Computed values

a-InGaZnO (In:Ga:Zn = 2:1:3), O atom (neighbours Zn at 1.89 Å (which has 4 O), Zn at 1.96 Å (5 O), Zn at 2.09 Å (5 O), In at 2.12 Å (4 O); 2.89 Å from the defect) at interstitial H (charge -1; as H on metal; nearest metals In at 1.8 Å, Zn at 2.4 Å, Zn at 2.5 Å, In at 2.8 Å and Zn at 3.0 Å); HSE06 on r²SCAN geometries (remark: such values missed their lab check; a learned potential made the glass; usually not the lowest form at this charge); quadrupole coupling C_Q of ¹⁷O: 1.51 MHz; field-gradient asymmetry η: 0.70
a-InGaZnO (In:Ga:Zn = 1:4:1), O atom (neighbours Ga at 1.83 Å (which has 4 O), Ga at 1.90 Å (4 O), Zn at 2.00 Å (4 O); 2.4 Å from the defect) at an O vacancy (charge +2; the missing O was bonded to 2 Ga and 1 Zn; nearest metals Ga at 2.3 Å, Zn at 2.4 Å, Ga at 2.6 Å, Ga at 3.5 Å and Ga at 3.6 Å); HSE06 on r²SCAN geometries (remark: such values missed their lab check; a learned potential made the glass); quadrupole coupling C_Q of ¹⁷O: 5.22 MHz; field-gradient asymmetry η: 0.75
amorphous In-Ga-O with In:Ga = 2:1, O atom (bonded to 2 In and 1 Ga; 3.76 Å from the defect) at interstitial H (charge -1; as H on metal; nearest metals Ga at 1.6 Å, In at 2.3 Å, In at 2.9 Å, In at 3.5 Å and In at 3.6 Å); HSE06 on r²SCAN geometries (remark: such values missed their lab check; a learned potential made the glass; usually not the lowest form at this charge; includes a lasting rearrangement of the glass); quadrupole coupling C_Q of ¹⁷O: 5.93 MHz
amorphous In-Zn oxide (In:Zn = 2:1), O atom (bonded to 3 In and 1 Zn; 3.00 Å from the defect) at interstitial H (charge -1; as H on metal; nearest metals In at 1.8 Å, In at 1.8 Å, In at 3.2 Å, In at 3.5 Å and In at 3.6 Å); r²SCAN (remark: such values missed their lab check; a learned potential made the glass; usually not the lowest form at this charge; includes a lasting rearrangement of the glass); quadrupole coupling C_Q of ¹⁷O: 3.61 MHz; field-gradient asymmetry η: 0.44
amorphous In-Ga-Zn oxide (In:Ga:Zn = 1:3:6), O atom (bonded to 1 In and 3 Zn; 3.43 Å from the defect) at two interstitial H from a split H2 (charge 0; as one H on metal and a hydroxyl; the metals nearest to either H are Zn at 1.7 Å, Zn at 1.8 Å, Ga at 2.3 Å, Zn at 2.5 Å and In at 2.7 Å); r²SCAN (remark: such values missed their lab check; a learned potential made the glass; the sign means little, as η is near 1); quadrupole coupling C_Q of ¹⁷O: -1.67 MHz; field-gradient asymmetry η: 0.91
amorphous Ga-Zn-O with Ga:Zn = 5:1, O atom (bonded to 2 Ga and 1 Zn; 3.08 Å from the defect) at an O vacancy holding one H (charge +1; as H on metal; the missing O was bonded to 3 Ga; nearest metals Ga at 1.7 Å, Ga at 2.3 Å, Ga at 2.5 Å, Ga at 2.9 Å and Ga at 3.3 Å); r²SCAN (remark: such values missed their lab check; a learned potential made the glass); quadrupole coupling C_Q of ¹⁷O: 6.10 MHz; field-gradient asymmetry η: 0.83
amorphous Ga-Zn-O with Ga:Zn = 1:1, O atom (bonded to 2 Ga and 1 Zn at 1.81 to 1.94 Å), melt-quench model no. 8, without defects; r²SCAN (remark: such values missed their lab check; a learned potential made the glass); quadrupole coupling C_Q of ¹⁷O: 4.29 MHz; field-gradient asymmetry η: 0.46
a-InGaZnO (In:Ga:Zn = 2:3:1), O atom (bonded to 2 In, 1 Ga and 1 Zn; 3.51 Å from the defect) at interstitial H (charge +1; as a hydroxyl; nearest metals Ga at 2.4 Å, Ga at 2.5 Å, Ga at 2.6 Å, In at 2.8 Å and Zn at 2.8 Å); r²SCAN (remark: such values missed their lab check; a learned potential made the glass); quadrupole coupling C_Q of ¹⁷O: 5.55 MHz; field-gradient asymmetry η: 0.29